| Compound | System | Theory | Remark | Isotropic hyperfine parameter a for In-115 [MHz] | Smallest-magnitude eigenvalue of the In-115 hyperfine matrix [MHz] | ¹¹⁵In hyperfine interaction along the principal axis of second-strongest coupling [MHz] | ¹¹⁵In hyperfine coupling tensor principal component (largest in magnitude) [MHz] |
|---|---|---|---|---|---|---|---|
| low-density a-InGaZnO4 (ρ = 5.53 g/cm³) | In atom (neighbours O at 2.08, 2.12, 2.15, 2.15, 2.30 and 2.40 Å; nearest metal In at 3.16 Å; 4.42 Å from the defect) at an O vacancy (charge +1; the missing O was bonded to 2 Ga and 3 Zn; nearest metals Ga at 1.6 Å, Zn at 2.3 Å, Zn at 2.4 Å, Ga at 2.4 Å and Zn at 2.4 Å) | LAK on r²SCAN geometries | not checked against measurements; a learned potential made the glass; the isotropic part lacks core polarization; this form is never the stable one in HSE06 | 64.7 | 61.7 | 62.2 | 70.4 |